| Crystal | Space group | System | Theory | Remark | Result |
|---|---|---|---|---|---|
| PtPd2NiSi4 | Pm | - | DFT-PBE | - | volume 15 Å³/atom |
| Ir3VO8 | Cmmm | fixed Nb3VO8 cell | DFT-PBE | - | nearest-neighbor distance averaged over all atoms 1.993 Å; mean distance between the iridium site and the 6 closest atoms 2.050 Å |
| β-TaNO | P21/c | - | DFT (LDA) | - | CBM effective mass 0.77 m₀ |
| Ru2PtNi | P3m1 | - | DFT-PBE | - | ρ_0λ along c 7.266 10⁻¹⁶ Ω m² |
| FePtNi2 | R-3m | uniaxial strain ε = +0.5% along [0001] | DFT-PBEsol | - | magnetic moment 1.1 Bohr magnetons per atom |
| InGaS2 | - | freestanding sheet, fixed InGaSe2 cell | PBEsol+SOC | - | computed energy band gap 1.2 eV |
| PbZnSe2 | P3m1 | - | DFT (LDA) | doubtful: it includes the strain energy of another functional's geometry | E_form -0.4 eV/atom |
| SnGeSc2Sb2S8 | C222 | +1.5% isotropic strain within the (001) plane | DFT-PBEsol | - | length of lattice vector a 7.704 Å; cell length b 10.87 Å; unit cell dimension c 7.513 Å; theoretical density 4.125 g/cm3; nearest-neighbor distance averaged over all atoms 2.595 Å; minimum first-shell distance around Ge 2.602 Å |
| Ta4GaTe4Se4 | F-43m | - | DFT-PBE | - | E_form -0.6 eV/atom |
| SiGe5N8 | Pm | - | DFT-PBEsol | - | length of lattice vector a 7.968 Å; cell length b 3.052 Å; unit cell dimension c 7.983 Å; theoretical density 4.964 g/cm3; nearest-neighbor distance averaged over all atoms 1.806 Å; angle between the a and c axes of the conventional cell 119.9 degrees |
| Cs2NaFeF6 | Fm-3m | -1.5% biaxial strain in the (001) plane | DFT-PBEsol | - | magnetic moment 0.5 Bohr magnetons per atom |
| CoAuSb4 | C2/m | - | DFT (LDA) | - | computed energy band gap 0.0 eV |
| In4AlSb2As3 | R3m | - | PET-OMAD-S (machine-learned potential) | - | Hill shear modulus 23.26 GPa; VRH-averaged elastic modulus E 60.34 GPa; elastic constant C11 85.29 GPa; elastic constant C12 32.85 GPa; elastic constant C13 29.41 GPa; elastic constant C33 92.29 GPa |
| GaYN2 | R3m | - | DFT-PBE | - | elastic constant C33 250.1 GPa; elastic constant C44 11.48 GPa; Voigt-Reuss-Hill Poisson ratio ν_VRH 0.385 |
| ZrWC2 | P-6m2 | +2% biaxial strain in the (0001) plane | DFT-r2SCAN | - | lowest ω_opt(Γ) (< 0 if imaginary) 129.0 cm^-1 |
| monoclinic ZrO2 | P21/c | +1.6% biaxial strain in the (010) plane, other dimensions held | rigid-ion Morse (force field) | - | energy relative to the unstrained structure 6.762 meV per atom; mean in-plane normal stress in the tension-positive convention 5.631 GPa |